First-principles data

gas-phase dissociative electron attachment e⁻ + ZnH(OEt) → ZnH⁻ + OEt
functional: ωB97M-V//ωB97X-D3(BJ)
remark: not checked against measurements; a structure keeps a stray imaginary mode
thermodynamic threshold (T = 0 K): 2.83 eV

gas-phase ion-pair dissociation e⁻ + RuH(CO)₃ → Ru(CO)₃⁺ + H⁻ + e⁻
functional: B2GP-PLYP-D3(BJ)//ωB97X-D3(BJ)
remark: not checked against measurements
thermodynamic threshold (T = 0 K): 9.61 eV

the gas-phase dissociative electron attachment e⁻ + Se(OMe) → Se⁻ + OCH3
functional: r²SCAN-D4//ωB97X-D3(BJ)
remark: not checked against measurements
thermodynamic threshold (T = 0 K): 0.27 eV

gas-phase ion-pair dissociation e⁻ + CrCl₂ → CrCl⁺ + Cl⁻ + e⁻
functional: ωB97M-V//ωB97X-D3(BJ)
remark: not checked against measurements
thermodynamic threshold (T = 0 K): 8.42 eV

gas-phase dissociative ionization e⁻ + SiF3(NEtMe) → SiF3 + NEtMe⁺ (rearranged) + 2 e⁻
functional: CCSD(T)//ωB97X-D3(BJ)
remark: not checked against measurements
thermodynamic threshold (T = 0 K): 9.80 eV

gas-phase dissociative ionization e⁻ + SiMe2I → SiMe2 + I⁺ + 2 e⁻
functional: ωB97M-V//ωB97X-D3(BJ)
remark: not checked against measurements
thermodynamic threshold (T = 0 K): 12.48 eV

the gas-phase dissociative ionization e⁻ + SnH3Br → SnH3 + Br⁺ + 2 e⁻
functional: r²SCAN-D4//ωB97X-D3(BJ)
remark: not checked against measurements
thermodynamic threshold (T = 0 K): 15.20 eV

the gas-phase dissociative ionization e⁻ + AlCl(NEtMe) → AlCl⁺ + NEtMe + 2 e⁻
functional: ωB97M-V//ωB97X-D3(BJ)
remark: not checked against measurements
thermodynamic threshold (T = 0 K): 10.94 eV

Mn(CO)₄ + Br⁻ channel of DEA to gaseous MnBr(CO)₄
functional: ωB97M-V//ωB97X-D3(BJ)
remark: not checked against measurements; a ground state's spin is unsure
thermodynamic threshold (T = 0 K): 0.22 eV

gas-phase electron-impact dissociative ionization IrOCl₄ + e⁻ → Cl⁺ + IrOCl₃ + 2e⁻
functional: CCSD(T)//ωB97X-D3(BJ)
remark: not checked against measurements; some of this molecule's thresholds have a large triples correction
thermodynamic threshold (T = 0 K): 14.22 eV

gas-phase ion-pair formation e⁻ + Mo(CO)(PMe3) → Mo(CO)⁻ + PMe3⁺ + e⁻
functional: r²SCAN-D4//ωB97X-D3(BJ)
remark: not checked against measurements; a ground state's spin is unsure
thermodynamic threshold (T = 0 K): 8.43 eV

the gas-phase ion-pair formation e⁻ + Ba(OH) → Ba⁺ + OH⁻ + e⁻
functional: B2GP-PLYP-D3(BJ)//ωB97X-D3(BJ)
remark: not checked against measurements
thermodynamic threshold (T = 0 K): 7.86 eV